Within r2SCAN meta-GGA, Ag₃SnF₇ [Cm, #8] (at 2 GPa) (remark: without LO-TO splitting) is found to have a highest zone-center phonon of 539 cm⁻¹.
Within PET-OMAD-S (machine-learned potential), HfPtSi [Pnma] (remark: without LO-TO splitting) is found to have a highest zone-center phonon of 381 cm⁻¹.
Within MACE-MPA-0 (machine-learned potential), ordered Ga₀.₅Al₀.₅As₀.₇₅Sb₀.₂₅ [Cmm2, #35] (+3% uniaxial strain along [010]) (remark: without LO-TO splitting) is found to have a highest zone-center phonon of 317 cm⁻¹.
Fe₂CoMn₂Ni [P4mm, #99] was studied in MACE-MPA-0 (machine-learned potential) (remark: without LO-TO splitting), where its highest zone-center phonon equals 230 cm⁻¹.